Computed values

We ran HSEsol on TaRu$_5$Si$_4$ (P4/mmm) (at 8 GPa) and found that its lowest zone-center optical phonon frequency (negative if imaginary) is 29.89 cm-1.
When SrY2F8 (C2/m) (-0.5% uniaxial strain along [001]) is calculated with r2SCAN, the lowest zone-center optical phonon frequency (negative if imaginary) is 22.49 cm-1, the one-third of the trace of the high-frequency dielectric tensor is 2.413 and the n$_∞$ (orientational average) is 1.554.
We ran HSE06 on BaCdSe2O6 (R-3) (using the BaSrSe2O6 cell parameters) and found that its lowest zone-center optical phonon frequency (negative if imaginary) is 25.69 cm-1.
We ran PBEsol on Cr$_2$FeAl (Pmmm) (remark: doubtful) and found that its lowest zone-center optical phonon frequency (negative if imaginary) is 132.4 cm-1.